DFT results

r2SCAN gives a Ga atom (bonded to 4 O; 2.48 Å from the defect) at interstitial H (charge -1; as a hydroxyl; nearest metals Ga at 2.5 Å, Ga at 2.6 Å, Ga at 2.6 Å, In at 2.8 Å and In at 2.8 Å) in a-InGaZnO (In:Ga:Zn = 3:2:1) (remark: such values missed their lab check; a learned potential made the glass; it may ionize in a larger cell; metals trap two of the electrons, and in HSE06 such forms are almost never as stable as charge +1; includes a lasting rearrangement of the glass; the sign means little, as η is near 1) a ⁷¹Ga QCC (C_Q) of -7.7 MHz and an electric field gradient asymmetry parameter of 0.94. r2SCAN with semicore states gives a Ga atom (bonded to 4 O at 1.83 to 1.88 Å) in amorphous Ga-Zn oxide (Ga:Zn = 5:1) (defect-free, quenched sample 4) (remark: such values missed their lab check; a learned potential made the glass) a ⁷¹Ga QCC (C_Q) of -15.8 MHz. LAK on r2SCAN geometries gives a Ga atom (bonded to 4 O; 3.67 Å from the defect) at an O vacancy with one H 2.9 Å away (charge -1; as H on metal; the missing O was bonded to 1 Ga and 3 Zn; the metals nearest to the vacant site are Zn at 1.7 Å, Ga at 1.7 Å, Zn at 1.7 Å, Zn at 2.6 Å and Zn at 2.9 Å) in amorphous In-Ga-Zn oxide (In:Ga:Zn = 1:3:6) (remark: such values missed their lab check; a learned potential made the glass; metals trap two of the electrons, and in HSE06 such forms are almost never as stable as charge +1) a ⁷¹Ga QCC (C_Q) of 23.6 MHz. r2SCAN predicts that a Ga atom (bonded to 5 O; 3.78 Å from the defect) at interstitial H (charge +1; as a hydroxyl; nearest metals Ga at 2.4 Å, In at 2.6 Å, In at 2.7 Å, In at 3.4 Å and In at 3.6 Å) in amorphous InGaO_x (In/Ga = 3/1) (remark: such values missed their lab check; a learned potential made the glass) has a ⁷¹Ga QCC (C_Q) of -23.0 MHz and an electric field gradient asymmetry parameter of 0.77. r2SCAN with semicore states predicts that a Ga atom (bonded to 4 O at 1.79 to 1.88 Å) (the lower in coupling of 2 such) in amorphous GaZnO_x (Ga/Zn = 2/1) (sample 4, generated by quenching, no defect introduced) (remark: such values missed their lab check; a learned potential made the glass) has a ⁷¹Ga QCC (C_Q) of -21.9 MHz. HSE06 on r2SCAN geometries predicts that a Ga atom (bonded to 5 O; 2.69 Å from the defect) at an O vacancy holding two H (charge +2; as one H on metal and a hydroxyl; the missing O was bonded to 2 Ga; nearest metals Ga at 1.8 Å, Ga at 2.0 Å, Ga at 2.7 Å, In at 3.3 Å and In at 3.5 Å) in amorphous InGaO_x (In/Ga = 1/2) (remark: such values missed their lab check; a learned potential made the glass) has a ⁷¹Ga QCC (C_Q) of 15.1 MHz. HSE06 on r2SCAN geometries gives a Ga atom (bonded to 5 O; 3.19 Å from the defect) at interstitial H (charge -1; as H on metal; nearest metals Ga at 1.5 Å, Zn at 2.3 Å, Ga at 3.1 Å, Ga at 3.2 Å and Ga at 3.2 Å) in a-InGaZnO (In:Ga:Zn = 1:2:1) (remark: such values missed their lab check; a learned potential made the glass; usually not the lowest form at this charge; the sign means little, as η is near 1) a ⁷¹Ga QCC (C_Q) of -10.3 MHz. r2SCAN predicts that a Ga atom (bonded to 4 O; 3.01 Å from the defect) at interstitial H (charge +1; as a hydroxyl; nearest metals Ga at 2.4 Å, Ga at 2.5 Å, Ga at 3.0 Å, Ga at 3.1 Å and Ga at 3.2 Å) in Ga$_2$O$_3$ with an amorphous structure (remark: such values missed their lab check; a learned potential made the glass) has a ⁷¹Ga QCC (C_Q) of -16.7 MHz and an electric field gradient asymmetry parameter of 0.43. HSE06 on r2SCAN geometries gives a Ga atom (bonded to 4 O; 3.01 Å from the defect) at interstitial H (charge -1; as H on metal; nearest metals Zn at 1.6 Å, Zn at 1.7 Å, Ga at 3.0 Å, Ga at 3.1 Å and Zn at 3.6 Å) in amorphous In-Ga-Zn oxide (In:Ga:Zn = 1:1:4) (remark: such values missed their lab check; a learned potential made the glass; usually not the lowest form at this charge) a ⁷¹Ga QCC (C_Q) of -15.7 MHz. HSE06 on r2SCAN geometries predicts that a Ga atom (bonded to 4 O; 2.29 Å from the defect) at interstitial H (charge -1; as a hydroxyl; nearest metals Ga at 2.3 Å, Zn at 2.4 Å, Zn at 2.6 Å, Zn at 2.7 Å and Zn at 3.0 Å) in amorphous GaZnO_x (Ga/Zn = 1/2) (remark: such values missed their lab check; a learned potential made the glass; metals trap two of the electrons, and in HSE06 such forms are almost never as stable as charge +1; includes a lasting rearrangement of the glass) has a ⁷¹Ga QCC (C_Q) of 19.3 MHz. LAK on r2SCAN geometries gives a Ga atom (bonded to 4 O; to 5 O without the defect; 2.26 Å from the defect) at an O vacancy holding two H (charge +2; as one H on metal and a hydroxyl; the missing O was bonded to 3 Ga; nearest metals Ga at 1.9 Å, Ga at 2.2 Å, Ga at 2.3 Å, In at 3.5 Å and Ga at 3.7 Å) in amorphous InGaO_x (In/Ga = 1/5) (remark: such values missed their lab check; a learned potential made the glass; the sign means little, as η is near 1) a ⁷¹Ga QCC (C_Q) of 18.7 MHz. LAK on r2SCAN geometries gives a Ga atom (bonded to 4 O at 1.83 to 1.91 Å) (the lower in coupling of 2 such) in a-InGaZnO (In:Ga:Zn = 2:3:1) (sample 5, generated by quenching, no defect introduced) (remark: such values missed their lab check; a learned potential made the glass) a ⁷¹Ga QCC (C_Q) of -16.7 MHz. r2SCAN gives a Ga atom (bonded to 4 O; 3.84 Å from the defect) at an O vacancy (charge +2; the missing O was bonded to 4 Zn; nearest metals Zn at 2.2 Å, Zn at 2.5 Å, Zn at 2.6 Å, Ga at 3.3 Å and Ga at 3.6 Å) in a-InGaZnO (In:Ga:Zn = 1:1:2) (remark: such values missed their lab check; a learned potential made the glass) a ⁷¹Ga QCC (C_Q) of -12.6 MHz and an electric field gradient asymmetry parameter of 0.47. LAK on r2SCAN geometries predicts that a Ga atom (bonded to 4 O; 3.63 Å from the defect) at an O vacancy holding one H (charge -1; as H on metal; the missing O was bonded to 2 Ga and 1 Zn; nearest metals Zn at 1.7 Å, Ga at 1.7 Å, Ga at 2.1 Å, Zn at 3.4 Å and Ga at 3.5 Å) in amorphous GaZnO_x (Ga/Zn = 1/1) (remark: such values missed their lab check; a learned potential made the glass; metals trap two of the electrons; the sign means little, as η is near 1) has a ⁷¹Ga QCC (C_Q) of 9.5 MHz. r2SCAN predicts that a Ga atom (bonded to 5 O; 2.35 Å from the defect) at interstitial H (charge -1; as a hydroxyl; nearest metals Ga at 2.3 Å, Ga at 2.5 Å, In at 2.6 Å, Ga at 2.6 Å and In at 2.9 Å) in amorphous InGaO_x (In/Ga = 1/1) (remark: such values missed their lab check; a learned potential made the glass; metals trap two of the electrons, and in HSE06 such forms are almost never as stable as charge +1; includes a lasting rearrangement of the glass) has a ⁷¹Ga QCC (C_Q) of 9.6 MHz and an electric field gradient asymmetry parameter of 0.63. r2SCAN predicts that a Ga atom (bonded to 5 O; 3.78 Å from the defect) at an O vacancy (charge 0; the missing O was bonded to 3 Ga and 1 Zn; nearest metals Ga at 1.4 Å, Ga at 1.8 Å, Ga at 2.4 Å, Zn at 2.5 Å and Ga at 3.7 Å) in a-InGaZnO (In:Ga:Zn = 1:4:1) (remark: such values missed their lab check; a learned potential made the glass) has a ⁷¹Ga QCC (C_Q) of 11.0 MHz and an electric field gradient asymmetry parameter of 0.68. LAK on r2SCAN geometries gives a Ga atom (bonded to 4 O; 3.55 Å from the defect) at interstitial H (charge +1; as a hydroxyl; nearest metals In at 2.4 Å, Zn at 2.5 Å, In at 2.6 Å, In at 2.7 Å and In at 3.0 Å) in a-InGaZnO (In:Ga:Zn = 5:1:6) (remark: such values missed their lab check; a learned potential made the glass; the sign means little, as η is near 1) a ⁷¹Ga QCC (C_Q) of 15.5 MHz. LAK on r2SCAN geometries predicts that a Ga atom (bonded to 5 O at 1.84 to 2.03 Å) in amorphous InGaO_x (In/Ga = 2/1) (sample 3, generated by quenching, no defect introduced) (remark: such values missed their lab check; a learned potential made the glass) has a ⁷¹Ga QCC (C_Q) of -16.7 MHz. LAK on r2SCAN geometries predicts that a Ga atom (bonded to 5 O; 3.20 Å from the defect) at an O vacancy (charge 0; the missing O was bonded to 2 Ga and 1 Zn; nearest metals Ga at 1.5 Å, Ga at 1.7 Å, Zn at 2.1 Å, Ga at 3.2 Å and In at 3.5 Å) in a-InGaZnO (In:Ga:Zn = 10:1:1) (remark: such values missed their lab check; a learned potential made the glass; it may ionize in a larger cell) has a ⁷¹Ga QCC (C_Q) of 22.9 MHz. r2SCAN predicts that a Ga atom (bonded to 4 O; 3.44 Å from the defect) at interstitial H (charge +1; as a hydroxyl; nearest metals Ga at 2.4 Å, In at 2.5 Å, In at 2.5 Å, Zn at 2.7 Å and Ga at 2.9 Å) in a-InGaZnO (In:Ga:Zn = 1:3:2) (remark: such values missed their lab check; a learned potential made the glass) has a ⁷¹Ga QCC (C_Q) of -11.9 MHz and an electric field gradient asymmetry parameter of 0.20. HSE06 on r2SCAN geometries predicts that a Ga atom (bonded to 5 O; 3.40 Å from the defect) at an O vacancy holding one H (charge -1; as H on metal; the missing O was bonded to 2 In and 2 Zn; nearest metals In at 2.0 Å, Zn at 2.0 Å, In at 2.1 Å, Zn at 2.3 Å and Ga at 3.4 Å) in a-InGaZnO (In:Ga:Zn = 2:1:2) (remark: such values missed their lab check; a learned potential made the glass; it may ionize in a larger cell; metals trap two of the electrons, and in HSE06 such forms are almost never as stable as charge +1) has a ⁷¹Ga QCC (C_Q) of -15.3 MHz. r2SCAN predicts that a Ga atom (bonded to 4 O; 2.62 Å from the defect) at an O vacancy with one H 2.1 Å away (charge -1; as H on metal; the missing O was bonded to 3 In; the metals nearest to the vacant site are In at 1.8 Å, In at 2.1 Å, In at 2.5 Å, In at 3.7 Å and In at 3.7 Å) in a-InGaZnO (In:Ga:Zn = 3:1:2) (remark: such values missed their lab check; a learned potential made the glass; the structure isn't a minimum in HSE06; it may ionize in a larger cell; metals trap two of the electrons, and in HSE06 such forms are almost never as stable as charge +1; the sign means little, as η is near 1) has a ⁷¹Ga QCC (C_Q) of -13.8 MHz and an electric field gradient asymmetry parameter of 0.94.